{"formula": "NaMn5Cl12", "sg": "C2/m", "xc": "r2SCAN+U+rVV10", "shear modulus [GPa]": 12, "Young's modulus [GPa]": 31}